First-principles data

Ta2Mo2CoIrRh2 (Pmmm, No. 47), superlattice with a 2 + 2 repeat / PBEsol / enthalpy of formation -0.31 eV/atom
Cu2As2SeS (Pmc21, No. 26), superlattice with a 1 + 1 repeat / r²SCAN / enthalpy of formation -0.22 eV/atom
NbMnNi2 (I4/mmm) / r²SCAN / enthalpy of formation -0.17 eV/atom
GdInAl2 (P4/mmm, No. 123) / PBEsol / enthalpy of formation -0.43 eV/atom
MgLaGa4 (F-43m, No. 216) / rev-vdW-DF2 (remark: doubtful: it includes the strain energy of another functional's geometry) / enthalpy of formation -0.29 eV/atom
TaVIr2 (P4/mmm, No. 123), superlattice with a 3 + 3 repeat / PET-OMat-S (machine-learned potential) / enthalpy of formation -0.54 eV/atom
Pd2AlGa (P4/mmm), 1 + 1 superlattice / r²SCAN / enthalpy of formation -0.73 eV/atom
Ca4Co3Ir3Pb2 (R-3m, No. 166), superlattice with a 1 + 1 repeat / r²SCAN (remark: doubtful: it includes the strain energy of another functional's geometry) / enthalpy of formation -0.11 eV/atom
Ti2NbMo3 (C2/m, No. 12) / WC (remark: doubtful: it includes the strain energy of another functional's geometry) / enthalpy of formation -0.09 eV/atom
CuAgSc2S4 (P2221), 2 + 2 superlattice / HSE06 / enthalpy of formation -1.30 eV/atom
CoNiFeCu (Pmn21, No. 31), superlattice with a 2 + 2 repeat / LDA (remark: doubtful: it includes the strain energy of another functional's geometry) / enthalpy of formation 0.09 eV/atom
PrNi2In (Pmma, No. 51) / PBEsol / enthalpy of formation -0.39 eV/atom
BaSrCu2Ge4 (Amm2), 1 + 1 superlattice / PET-MAD-S 1.6 (machine-learned potential) / enthalpy of formation -0.46 eV/atom
PtRhCo8 (P4/m), 1 + 1 superlattice / PBEsol / enthalpy of formation 0.02 eV/atom
TaWAs2 (Pmc21, No. 26), superlattice with a 1 + 1 repeat / HSE06 / enthalpy of formation -0.35 eV/atom
GaAlO2 (R-3m) / RPA@r2SCAN / enthalpy of formation -2.45 eV/atom
ZrTaSTe3 (P3m1, No. 156) / r2SCAN+D3(BJ) / enthalpy of formation -0.91 eV/atom
niobium ditelluride (P-6m2, No. 187) / LDA (remark: doubtful: it includes the strain energy of another functional's geometry) / enthalpy of formation -0.46 eV/atom
VIrNiSi3 (R3m, No. 160) / r2SCAN+rVV10 / enthalpy of formation -0.49 eV/atom
Cr4Fe2AlGa (Pmmn, No. 59), superlattice with a 2 + 2 repeat / SevenNet-0 (machine-learned potential) / enthalpy of formation -0.15 eV/atom
Cs3CuAgI (P4/mmm, No. 123), superlattice with a 1 + 1 repeat / PBEsol+D3(BJ) (remark: doubtful: it includes the strain energy of another functional's geometry) / enthalpy of formation -0.30 eV/atom
CdAt2 (I-42d, No. 122) / PET-MAD-S 1.6 (machine-learned potential) (remark: doubtful: it relaxed to a cell whose proportions differ from the given one's by over 8%) / enthalpy of formation -0.72 eV/atom
NbNiGe (Pnma, No. 62) / optB88-vdW (remark: doubtful: it includes the strain energy of another functional's geometry) / enthalpy of formation -0.42 eV/atom
reidite (zirconium silicate) (I41/a, No. 88) / PBEsol / enthalpy of formation -3.21 eV/atom; vs measured: ZrSiO4 (zircon, I41/amd): formation enthalpy -3.5125 eV/atom (298 K)